| Compound | Case | Theory | Remark | Result |
|---|---|---|---|---|
| amorphous SiO2 with 4.1 OH/nm² | (cyclopentadienyl)tris(dimethylamido)hafnium adsorbed on a full inhibitor layer of bis(dimethylamino)dimethylsilane (bound by SiMe2(NMe2)2 + H* → SiC4H12N* + C2H7N; 2.1 per nm²), less one molecule per cell,, supercell area of 1.45 nm² | rev-vdW-DF2//r2SCAN+rVV10 | not checked against measurements; one patch of a glass that a learned potential made; the reference layer relaxed to a lower form; the slab has a lower form | molecular adsorption energy (negative if bound) -0.81 eV |
| InGaZnO4 in the amorphous phase | Ga atom (bonded to 4 O at 1.80 to 1.88 Å) (the highest in coupling of 3 such), defect-free, melt-quenched sample 3 | LAK on r2SCAN geometries | such values missed their lab check; a learned potential made the glass | quadrupole coupling C_Q of ⁷¹Ga 20.7 MHz |